Simulation summary

MoO2(acac)2 adsorbed on Mo(110) precovered with 1.1 acac per nm², 1.75 nm² cell, acac: acetylacetonate
functional: RPBE//rev-vdW-DF2
remark: the same calculation in rev-vdW-DF2 missed its lab check on clean surfaces; the program warned about an electronic state; the search may have missed a lower arrangement of the layer
E<sub>ads</sub> (negative if bound): -2.29 eV

F(ads) on Ru(0001) predosed with F to 11.8 atoms per nm², in-plane cell area 1.02 nm²
functional: optB88-vdW//rev-vdW-DF2
remark: the same calculation in rev-vdW-DF2 missed its lab check on clean surfaces
E<sub>ads</sub> (negative if bound): -3.30 eV
adsorption energy difference from the bare surface (positive if weaker): 0.95 eV